Task: estimate the SevenNet-l3i5 (machine-learned potential) result for SnPbCl4 (P-1).
Answer: transverse speed of sound in a polycrystal 1.184 km/s and elastic Debye temperature 124.5 K

Q: What does DFT (PBEsol) give for BaCu2O2 (I41/amd) (+1.5% shear strain between [100] and [001])?
A: The energy relative to the unstrained cell is 0.191 meV/atom and the shear stress is 0.255 GPa.

Q: What does hybrid DFT (HSE06) give for ZrRu4Zn2Ge (P4/mmm)?
A: The density of states within about 0.2 eV of the Fermi level is 0.640 states/eV per atom.

Q: What does DFT (PBEsol) give for Pt3Sn2Pb (R32)?
A: The volume is 21 Å³/atom.